- GaPd6Zr (space group No. 123), Cu substituting for Pd (Cu(Pd)) (next to 2 Ga, 8 Pd and 2 Zr), substituted fraction x = 1/24: HSE (remark: doubtful: it includes the strain energy of another functional's geometry) substitution energy 0.48 eV
- CaSrBa2 (space group No. 99), Cs substituting for Ba (Cs(Ba)) (next to 8 Ba, 4 Ca and 2 Sr), substituted fraction x = 1/16: r2SCAN+SOC (remark: doubtful: it includes the strain energy of another functional's geometry) substitution energy 0.74 eV
- Al5Mo (space group No. 182), vanadium substituting for Mo, substituted fraction x = 1/6: HSE substitution energy 0.52 eV
- Pt2B (space group P63/mmc), Fe substituting for Pt, 1 in 16: r²SCAN substitution energy 0.20 eV
- IrLaSr (space group No. 156), Y substituting for La (Y(La)), substituted fraction x = 1/9: rVV10 (remark: doubtful: it includes the strain energy of another functional's geometry) substitution energy 0.20 eV
- ilmenite-type NbLiO3, Gd substituting for Nb (Gd(Nb)), substituted fraction x = 1/8: SevenNet-l3i5+D3(BJ) (machine-learned potential) substitution energy 2.44 eV
- Ag (space group Fm-3m), Zr substituting for Ag, 1 in 27: SCAN+rVV10 (remark: doubtful: it includes the strain energy of another functional's geometry) substitution energy 0.45 eV
- beta-YbLaS3, Sr substituting for La (Sr(La)), substituted fraction x = 1/6: GGA-PBEsol substitution energy 2.04 eV
- Y2CN2O2 (space group No. 194), Si substituting for C (Si(C)), substituted fraction x = 1/6: HSE substitution energy 2.07 eV
- LaNiO3 (space group R-3c), P substituting for Ni, 1 in 8: GGA-PBEsol (remark: doubtful) substitution energy -3.67 eV
- NbOI3 (space group No. 5), Mo substituting for Nb (Mo(Nb)), substituted fraction x = 1/6: GGA-PBEsol (remark: doubtful: it includes the strain energy of another functional's geometry) substitution energy 2.12 eV
- SnTe2 (space group No. 12), Bi substituting for Te (Bi(Te)), substituted fraction x = 1/16: r2SCAN+rVV10 (remark: doubtful) substitution energy 0.27 eV
- InScN2 (space group No. 160), C substituting for N (C(N)) (site 2 of 8), substituted fraction x = 1/24: GGA-PBEsol substitution energy 3.98 eV
- HfSe3 (space group No. 11), Pd substituting for Se (Pd(Se)) (site 3 of 3), substituted fraction x = 1/24: HSE (remark: doubtful: it includes the strain energy of another functional's geometry) substitution energy 2.20 eV
- ScFrSe2 (space group No. 194), Ra substituting for Fr (Ra(Fr)), substituted fraction x = 1/8: HSE (remark: doubtful: it includes the strain energy of another functional's geometry) substitution energy 0.02 eV
- NbLiO2 (space group No. 194), Se substituting for O (Se(O)), substituted fraction x = 1/16: GGA-PBEsol substitution energy 5.09 eV
- Pd3Ca2Si (space group No. 166), As substituting for Si (As(Si)), substituted fraction x = 1/4: r2SCAN+rVV10 substitution energy -0.16 eV
- Au2Y7Te2 (space group No. 44), Ag substituting for Au (Ag(Au)), substituted fraction x = 1/6: SCAN+rVV10 (remark: doubtful: it includes the strain energy of another functional's geometry) substitution energy 1.80 eV
- PdScY (space group No. 157), In substituting for Sc (In(Sc)), substituted fraction x = 1/9: HSE substitution energy -0.90 eV
- Ta2Nb2MoP5 (space group P-6m2), Bi substituting for Ta, 1 in 6: HSE (remark: doubtful: it includes the strain energy of another functional's geometry) substitution energy 6.04 eV
- AuLaAs (space group No. 194), Si substituting for As (Si(As)), substituted fraction x = 1/8: vdW-DF-cx (remark: doubtful: it includes the strain energy of another functional's geometry) substitution energy -0.04 eV
- B2 TiRu (space group Pm-3m), Y substituting for Ru, 1 in 16: MS-PBEl (remark: doubtful: it includes the strain energy of another functional's geometry) substitution energy 4.77 eV
- SnPd2SrAs (space group No. 67), Pb substituting for As (Pb(As)), substituted fraction x = 1/6: r2SCAN-L (remark: doubtful: it includes the strain energy of another functional's geometry) substitution energy 0.74 eV
- CuBaAs (space group No. 198), K substituting for Ba (K(Ba)), substituted fraction x = 1/16: r2SCAN+rVV10 substitution energy 1.66 eV